Calculated properties

formula & space group & system & functional & remark & result \\
\hline
(100) ordered Ba$_{0.5}$Sr$_{0.5}$Si$_2$ surface & I$\bar{4}$m2 & 9.0 Å slab & WC & - & E$_{vac}$ − E$_F$ 2.5 eV \\
PdNi$_3$Si$_4$ & P2$_1$/m & - & PET-OMat-S (machine-learned potential) & without LO-TO splitting & highest phonon wavenumber at q = 0 (without LO–TO splitting) 415 cm⁻¹ \\
(100) α-potassium hydrogen fluoride surface & I4/mcm & 5.6 Å slab & r2SCAN meta-GGA & - & surface formation energy 0.3 J/m² \\
(100) Si$_3$GeSn$_2$ surface & Imm2 & H-terminated 4.1 Å slab & HSE06@PBE & - & calculated bandgap 2.1 eV \\
CdZnAsI & R3m & - & PET-MAD-S 1.6 (machine-learned potential) & - & atomic volume 31 A^3/atom \\
Hf$_2$TiSe$_6$ & C2/m & - & PBE+D3(BJ) & - & atomic volume 23 A^3/atom \\
(11$\bar{2}$0) ordered Mg$_{0.5}$Zn$_{0.5}$O surface & P3m1 & 9.9 Å slab & HSE06@PBE & - & conduction band minimum below the vacuum level 3.5 eV \\
Hf$_2$TiC$_3$ & P$\bar{3}$m1 & - & GGA-PBE & - & DOS within ~0.4 eV of E$_F$ 0.144 states/eV per atom \\
Li2AgP & P63/mmc & Zn substituting for Ag, 1 in 6 & GGA-PBEsol & - & cell length a 4.253 Å; c-axis lattice parameter 7.640 Å; doped-site bond distance d$_{avg}$, averaged over the 9 nearest neighbours 2.652 Å; volume change per atom -0.837 % \\
Cr$_2$MnO$_4$ & Fd$\bar{3}$m & - & TPSS & not the ground state & maximum local spin moment 4.352 μB \\
NaAlSi & - & (100)-oriented film, approximately 8 Å thick & r²SCAN+D3(BJ) & - & conduction band minimum below the vacuum level 3.2 eV \\
(110) TiNbSi$_4$ surface & F222 & 8.3 Å slab & GGA-PBE & - & E$_{vac}$ − E$_F$ 4.2 eV \\
GeSc$_2$SeS$_3$ & Imm2 & - & GGA-PBE & - & electron effective mass 0.48 m₀ \\
ordered Zr$_{0.5}$Ti$_{0.5}$O$_2$ & P2/c & - & GGA-PBEsol & - & atomic volume 13 A^3/atom \\
PbCrO$_4$ (lead chromate) & Cmmm & (010) surface, 6.7 Å slab & PET-OMat-S (machine-learned potential) & - & surface formation energy 0.4 J/m² \\
CdTe & - & (110) film, about 9 Å thick, with S for the outermost Te & GGA-PBE & - & mean nearest-neighbor separation 2.624 Å; vertical height h between the lowest and highest atoms 6.597 Å; substituent–host NN distance in the slab 2.537 Å \\